Computed values

intermetallic ZrZn3 (No. 221); DFT (PBEsol); E_f -0.27 eV atom⁻¹
ZrSi2Ge (No. 139); rev-vdW-DF2; DOS near EF (about ±0.2 eV) 0.537 states/eV per atom; Fermi velocity averaged over the Fermi surface 5.516 10⁵ m/s
lanthanum nickel arsenide (LaNiAs) (No. 194); SevenNet-0 (machine-learned potential); lowest zone-center optical phonon frequency (negative if imaginary) 65.72 1/cm
mercury molybdenum oxide (HgMoO4) (No. 15), +2.4% uniaxial strain parallel to [100]; DFT (r2SCAN); computed direct band gap 2.680 eV